{"formula": "Cs3F2Cl", "sg": "P-3m1", "case": "(10-10) surface, 7.6 Å film", "xc": "HSE06", "calculated min. direct gap [eV]": 5.643}